DFT results

When the magnesium–lithium complex (Mg_Al–Li_Al) in AlN (charge 0, spin 3/2, about Cs symmetry, nucleus: N with 3 Al at 1.86 to 1.87 Å and 1 Li at 2.03 Å, 3.08 Å from the atom with the most spin) is calculated with r2SCAN on HSE06 geometries, the ¹⁴N nuclear quadrupole coupling constant is 1.01 MHz and the Voronoi spin population of the atom is 0.234 electrons.